Computed values

HSE06 gives N on O's site next to Sr on Hf's site in HfZrO4 [Pc] (polar orthorhombic phase, Hf and Zr in alternate (001) planes, charge 0, spin 1/2, on the O site with 2 Hf and 1 Zr at a mean 2.11 Å, about C1 symmetry) a combined contribution of all hafnium atoms to the net spin magnetisation of 0.01 electrons, a combined contribution of all nitrogen atoms to the net spin magnetisation of 0.75 electrons, a combined contribution of all oxygen atoms to the net spin magnetisation of 0.25 electrons, a combined contribution of all strontium atoms to the net spin magnetisation of 0.00 electrons and a combined contribution of all zirconium atoms to the net spin magnetisation of 0.00 electrons.